{"compound": "LiIr3", "space_group": "Imm2", "method": "r²SCAN", "remark": "not checked against measurements", "ρλ along the a axis at constant λ [×10⁻¹⁶ Ω m²]": 5.53, "resistivity–mean free path product for transport along b, constant-λ approximation [×10⁻¹⁶ Ω m²]": 10.9, "resistivity–mean free path product for transport along c, constant-λ approximation [×10⁻¹⁶ Ω m²]": 8.63, "(ρ₀λ)_avg, average over transport directions, constant mean free path [×10⁻¹⁶ Ω m²]": 7.73}
{"compound": "VP2", "space_group": "C2/m", "system": "r2SCAN structure, axes b < c < a", "method": "r²SCAN", "resistivity-mean free path product ρλ in the constant-λ approximation (from the orientationally averaged conductivity) [×10⁻¹⁶ Ω m²]": 99.5}